[HSE06 on r²SCAN geometries] InGaZnO4 in the amorphous phase, Ga atom (neighbours O at 1.90, 1.94, 2.02 and 2.15 Å; H at 1.56 Å; nearest metal Ga at 2.95 Å; 1.56 Å from the defect) at an O vacancy holding one H (charge -1; as H on metal; the missing O was bonded to 2 Ga and 1 Zn; nearest metals Ga at 1.9 Å, Zn at 2.5 Å, Ga at 2.9 Å, Ga at 3.1 Å and In at 3.6 Å) (remark: such values missed their lab check; a learned potential made the glass; metals trap two of the electrons, and in HSE06 such forms are almost never as stable as charge +1; includes a lasting rearrangement of the glass): quadrupole coupling C_Q of ⁷¹Ga = -25.8 MHz, field-gradient asymmetry η = 0.73